1. methyl-functionalized amorphous SiO$_2$ (model of SiOCH) with 2.8 Si-CH$_3$/nm² and 1.4 OH/nm², reaction O-H* + AlMe3 → O-AlMe2* + CH4 (AlMe3 = trimethylaluminium), A = 1.45 nm² per cell: r2SCAN+rVV10 (remark: one patch of a glass that a learned potential made; the slab may have a lower form) H–C separation at the saddle point for the bond that forms 1.57 angstrom, Al–O separation at the saddle point for the bond that forms 1.92 angstrom, d$_{TS}$(O–H) of the bond cleaved in the reaction 1.12 angstrom, d$_{TS}$(Al–C) of the bond cleaved in the reaction 2.10 angstrom, lower bound on ν$_{imag}$ of the transition state 841 cm^-1, zero-point correction to the TS energy referenced to the separated reactants -0.02 eV
2. Si(111), with one H on each top Si atom, etch step (*Si)GeF3 + H2O(g) → *SiH + GeF3(OH)(g) (H2O breaking the last Ge-Si back bond), 1.15 nm² cell: transition-state theory on HSE06-D3(BJ)//r2SCAN+rVV10 with a CCSD(T) cluster correction (remark: r2SCAN+rVV10 missed its lab check on barriers) log10 of the elementary-step rate per free surface site in s⁻¹ from the gas at p = 1 Torr and T = 25 °C -35.7, log10 of the elementary-step rate per free surface site in s⁻¹ from the gas at p = 1 Torr and T = 250 °C -19.4, log10 of the elementary-step rate per free surface site in s⁻¹ from the gas at p = 1 Torr and T = 600 °C -10.6, common logarithm of the rate coefficient in s⁻¹ for crossing the barrier from the adsorbed state at 25 °C -28.3, common logarithm of the rate coefficient in s⁻¹ for crossing the barrier from the adsorbed state at 250 °C -10.9
3. bare (0001) face of ruthenium, reaction [C6H13S]* + RuO4 → [C6H13S]ORuO3* at a full inhibitor layer of hexanethiol (bound by HexSH → C6H13S* + ½ H2; 5.7 per nm²), A = 1.57 nm² per cell: optB88-vdW//r2SCAN+rVV10 (remark: not checked against measurements) reaction energy with the products still adsorbed, referenced to the separated reactants -1.37 eV
4. Ge vacancy near the heterointerface of Si$_{0.75}$Ge$_{0.25}$ coherently grown on Si(001), depth in Si$_{0.75}$Ge$_{0.25}$ = 7.6 Å relative to interface 1, first-shell neighbours 2×Ge, 2×Si: TASK (remark: one site in one model; the same calculation in HSE06 missed its lab check) ε(0/-1) − E$_{VBM}$, Si$_{0.75}$Ge$_{0.25}$ 0.34 eV
5. deposition of one formula unit of solid Ir$_4$Si$_5$ from the gaseous precursors 4 IrCl(CO)$_3$ + 14 SiH$_3$Cl with 9 SiCl$_2$ + 12 CO + 21 H$_2$ as gaseous by-products: rev-vdW-DF2 (remark: this method missed its lab check, putting depositions too far uphill) electronic contribution to the reaction energy 9.72 eV, Δ$_r$G at 200 °C, p$_i$ = 1 bar for every gas -6.21 eV, Δ$_r$G at 300 °C, p$_i$ = 1 bar for every gas -9.16 eV, Δ$_r$G at 400 °C, p$_i$ = 1 bar for every gas -12.13 eV
6. amorphous HfO$_2$ surface bearing 6.7 OH groups per nm², reaction O-H* + ZrCl4 → O-ZrCl3* + HCl, A = 1.19 nm² per cell: rev-vdW-DF2//r2SCAN+rVV10 (remark: r2SCAN+rVV10 missed its lab check on barriers; one patch of a glass that a learned potential made) E$_{TS}$ relative to the separated reactants -1.32 eV
7. bare ruthenium(0001) versus amorphous TiO$_2$, OH coverage 4.1 nm⁻², initial uptake of tetrakis(dimethylamido)titanium after the inhibitor (dimethylamino)trimethylsilane (100 Pa; a layer with a one-molecule gap in each cell wherever it stays), precursor partial pressure 10 Pa: transition-state theory on r2SCAN+rVV10 (no better than guessing on published processes) (remark: this method missed its lab check on sticking probabilities; first steps on ideal surfaces, not a film's selectivity; one patch of a glass that a learned potential made; this approach missed its lab check on selectivity; uptake on Ru(0001) may be too high; uptake on TiO2 may be too high) log10 of the relative uptake rate on Ru(0001) versus TiO$_2$ at 150 °C 0.0, log10 of the relative uptake rate on Ru(0001) versus TiO$_2$ at 250 °C 0.3, log10 of the relative uptake rate on Ru(0001) versus TiO$_2$ at 350 °C 1.3
8. N2 adsorbed on amorphous InGaZnO4 with 6.9 OH per nm², coverage 0.86 per nm², intact: RPBE-D3//r2SCAN+rVV10 (remark: not checked against measurements; one small patch, and a learned potential made the glass; the surface is metastable, as it has a lower form) electronic adsorption energy ΔE$_{ads}$, exothermic negative -0.19 eV